[DFT (r2SCAN)] Ga dangling bond with three N back-bonds plus an added F atom near the interface between Si₃N₄ and the polar faces of GaN, at a depth of 0.6 Å in GaN, measured from interface 1 between its Ga face (0001) and Si₃N₄ (remark: one site in one model; the site was built around H, so may be tight; a lower structure may be missing; not checked against measurements): E_B for F relative to F_i 4.9 Å into GaN (E_F at GaN VBM, E_B > 0 bound) = 3.41 eV, fluorine binding energy (> 0 if bound) relative to the interstitial 4.9 Å within GaN, E_F at mid-gap of GaN = 4.32 eV, E_bind(F) w.r.t. F_i 4.9 Å into GaN, positive if bound, E_F at CBM(GaN) = 3.84 eV